First-principles data

* W6Ni7 [R-3m], (10-11) surface, 8.0 Å film: GGA-PBEsol surface energy 3.31 J m⁻²
* Zr2Nb2C3 [R-3m], (11-20) surface, 4.8 Å film: r²SCAN surface energy 2.83 J m⁻²
* hexagonal La3NiIn3Ge2 [#189], (10-10) surface, 12.9 Å film: optPBE-vdW (remark: doubtful: it includes the strain energy of another functional's geometry) surface energy 0.89 J m⁻²
* tetragonal LaScRhSi2 [#119], (100) surface, 8.3 Å film: vdW-DF (remark: doubtful: it includes the strain energy of another functional's geometry) surface energy 1.58 J m⁻²
* rhombohedral V3C2 [#167], (0001) surface, 4.6 Å film: r²SCAN surface energy 3.32 J m⁻²
* TiNbMo4Ru2 [R-3m], (11-20) surface, 8.8 Å film: PET-MAD-S 1.6 (machine-learned potential) surface energy 2.55 J m⁻²
* orthorhombic PdZn5 [#38], (110) surface, 5.8 Å film: PET-OMat-S (machine-learned potential) surface energy 0.90 J m⁻²
* tetragonal Ti5ZnGa2 [#139], (100) surface, 6.0 Å film: GGA-PBEsol surface energy 1.94 J m⁻²